DFT results

compound, space group, case, theory, shear modulus [GPa], modulus of elasticity in tension [GPa]
BiNa2IO6, "R-3, rhombohedral", -, r²SCAN+rVV10, 54.2, 140
FeWB, "Pnma, orthorhombic", spin polarisation off, r2SCAN, 177, 455